Calculated properties

crystal & symmetry & case & functional & remark & result \\
\hline
211 MAX phase AlNb2C & - & monocrystalline with (0001) top facet, current flow in the plane of that facet and normal to [11-20], zero surface specularity & r2SCAN + a Boltzmann size-effect model & not checked against measurements; its bulk resistivity comes from a calculation that missed its lab check & 295 K resistivity of a 5 nm-thick film 16.1 uOhm cm; 295 K resistivity of a 10 nm-thick film 13.9 uOhm cm; 295 K resistivity of a 20 nm-thick film 12.9 uOhm cm \\
IrAl3 & P63/mmc & monocrystalline, zero surface specularity, mean over crystallographic orientations & r2SCAN + spin-orbit coupling + a Boltzmann size-effect model & not checked against measurements; its bulk resistivity comes from a calculation that missed its lab check; the lattice has imaginary phonons at 295 K in one or more functionals & 295 K resistivity of a 5 nm-thick film 69.8 uOhm cm; 295 K resistivity of a 10 nm-thick film 52.1 uOhm cm; 295 K resistivity of a 20 nm-thick film 41.7 uOhm cm; 295 K resistivity of a 50 nm-thick film 34.8 uOhm cm \\
zirconium disilicide & Cmcm & (011)-oriented single crystal, current direction [100], completely diffuse boundary scattering at the surfaces & r2SCAN + a Boltzmann size-effect model & not checked against measurements; its bulk resistivity comes from a calculation that missed its lab check & 295 K resistivity of a 5 nm-thick film 42.6 uOhm cm; 295 K resistivity of a 10 nm-thick film 29.4 uOhm cm; 295 K resistivity of a 20 nm-thick film 21.9 uOhm cm \\
L21 AlNbRu2 & - & monocrystalline with (110) top facet, current flow in the plane of that facet and normal to [1-10], zero surface specularity & r2SCAN + a Boltzmann size-effect model & not checked against measurements; its bulk resistivity comes from a calculation that missed its lab check; it has a gap in HSE06, so may be no metal & 295 K resistivity of a 5 nm-thick film 165 uOhm cm; 295 K resistivity of a 10 nm-thick film 113 uOhm cm; 295 K resistivity of a 20 nm-thick film 83.7 uOhm cm \\